Simulation summary

According to harmonic transition-state theory on r2SCAN+rVV10//rev-vdW-DF2, CH3OH* dissociation to CH2OH* and H* on the Ru(10-15) surface at a Cp precoverage of 1.8 nm⁻² (periodic surface cell of 1.69 square nanometres) (remark: the same calculation in rev-vdW-DF2 missed its lab check on clean surfaces' barriers; the barrier may be too high, as the path starts above the reactants' lowest state) has a log10 of the forward rate coefficient in s⁻¹ at 200 °C of 6.9, a log10 of the forward rate coefficient in s⁻¹ at 300 °C of 7.7, a log10 of the forward rate coefficient in s⁻¹ at 400 °C of 8.3 and a log10 of the reverse rate coefficient in s⁻¹ per surface site at 300 °C, for unit coverages of the reacting species of 3.1.
According to harmonic transition-state theory on rev-vdW-DF2, CH3CH(CH3)OH* → CH3CH(CH3)O* + H* on Rh(111) with 2.5 Me-amd per nm² (1.57 nm² cell, Me-amd: N,N'-dimethylacetamidinate) (remark: this method missed its lab check on clean surfaces' barriers; may be too fast, as any rise to the separated fragments isn't counted) has a log10 of the forward rate coefficient in s⁻¹ at 200 °C of 6.4, a log10 of the forward rate coefficient in s⁻¹ at 300 °C of 7.3 and a log10 of the forward rate coefficient in s⁻¹ at 400 °C of 8.0.
At the harmonic transition-state theory on optB88-vdW//rev-vdW-DF2 level, IrO(hfac)* → Ir(hfac)* + O* on Ir(100) (hfac: hexafluoroacetylacetonate) (remark: the same calculation in rev-vdW-DF2 missed its lab check on barriers; the barrier may be far too high, as the path may not begin at the reactant's lowest pose) shows a log10 of the forward rate coefficient in s⁻¹ at 200 °C of 5.1, a log10 of the forward rate coefficient in s⁻¹ at 300 °C of 6.4, a log10 of the forward rate coefficient in s⁻¹ at 400 °C of 7.3 and a log10 of the reverse rate coefficient in s⁻¹ per surface site at 300 °C, for unit coverages of the reacting species of 6.1.
According to harmonic transition-state theory on optB88-vdW//rev-vdW-DF2, MoO2Br2* dissociation to MoOBr2* + O* on Al/Mo(110) with 14.3 Al atoms/nm² (periodic surface cell of 1.12 square nanometres) (remark: the same calculation in rev-vdW-DF2 missed its lab check on clean surfaces' barriers; an adsorbed state may be short-lived; it may split as it lands; the barrier may be far too high, as the top wasn't joined to the reactant; no saddle, as the path falls straight to the products; may be too fast, as any rise to the separated fragments isn't counted) has a log10 of the forward rate coefficient in s⁻¹ at 200 °C of 9.0, a log10 of the forward rate coefficient in s⁻¹ at 300 °C of 9.7 and a log10 of the forward rate coefficient in s⁻¹ at 400 °C of 10.1.